DFT results

With DFT-LDA, we obtain for La-site Pb in orthorhombic La$_{2}$CuO$_{4}$ (1 out of 8) a N(E) within ~0.4 eV of E$_{F}$ of 0.173 states/eV per atom. With DFT-LDA, we obtain for a neutral Te vacancy (site 4 of 5) in orthorhombic Mg$_{2}$Cd$_{4}$SeTe$_{5}$ in Pmm2 (24 atoms per supercell, pure elements as reference) (remark: doubtful: it includes the strain energy of another functional's geometry) a formation enthalpy of 3.25 eV.